DFT results

| crystal | case | functional | remark | result |
|---|---|---|---|---|
| interstitial H near the interface of SiO2 on Si(001) under 1.5% biaxial tension | 8.2 Å into the Si from interface 1, bonded to 2 Si at charge +1, bonded to 1 Si at charge -1 | HSE06 | one site in one model | total spin magnetic moment (q = +1) 0.00 μ_B; closest-neighbor bond length of the H atom, to Si, charge state +1 1.597 Å; IAO charge of the H atom, charge state +1 -0.14 e |
| interstitial-type H defect near the boundary of non-crystalline HfO2 on non-crystalline InGaZn4O7 | 3.9 Å into the amorphous InGaZn4O7 from interface 2, bonded to 1 O at charge +1, bonded to 2 Zn at charge -1 | HSE06 | one site in one model | total spin magnetic moment (q = -1) 0.00 μ_B; closest-neighbor bond length of the H atom, to Zn, charge state -1 1.658 Å; IAO charge of the H atom, charge state -1 -0.58 e |
| interstitial-type H defect near the boundary of non-crystalline HfO2 on non-crystalline InGaZnO4 | 1.0 Å into the amorphous InGaZnO4 from interface 1, bonded to 1 O at charge +1, bonded to 1 In + 1 Zn at charge -1 | HSE06 | one site in one model | total spin magnetic moment (q = -1) 0.00 μ_B; closest-neighbor bond length of the H atom, to Zn, charge state -1 1.723 Å; IAO charge of the H atom, charge state -1 -0.34 e |
| oxygen vacancy with 2 incorporated chlorine atoms near the interface of amorphous SiO2 on amorphous InGaZnO4 | 0.8 Å into the amorphous InGaZnO4 from interface 1 | HSE06 | one site in one model; its depth differs with its charge | total spin magnetic moment (q = +2) 0.00 μ_B |